When Ir$_{24}$Zn$_{24}$B (Pm) (slab: large) is calculated with RPBE (remark: −1.49 eV on another face), the DFT-RPBE adsorption energy E$_{ads}$ of Cl is -0.83 eV.
When the (113) Mg$_{3}$Pt$_{6}$HgGa$_{2}$ surface (P4/mmm) is calculated with RPBE, the DFT-RPBE adsorption energy E$_{ads}$ of Cl is -0.77 eV.